Calculated properties

compound; symmetry; functional; remark; result
Ga2AlAsTe3; Cm; r2SCAN+rVV10; -; calculated band gap 0.44 eV
triclinic As7 F48 Ir1 N8 O16; No. 2; r2SCAN+rVV10; the magnetic order is undecided; net moment 0.03 μB per atom